Q: What does DFT-HSE06 give for Mo₂SnSe₄Te₂ in Cm?
A: The calculated band gap is 0.00 eV.

Task: estimate the HSE06+D3 result for C₆H₈N₂O₂ in P2₁/c (-1% (010) biaxial strain).
Answer: calculated band gap 3.23 eV

Q: What does DFT-HSE06 give for AlAu₃ in I4/mcm?
A: The calculated band gap is 0.00 eV.

Task: estimate the DD-RSH-CAM result for CSe₂ in P4₂/mnm.
Answer: calculated band gap 4.19 eV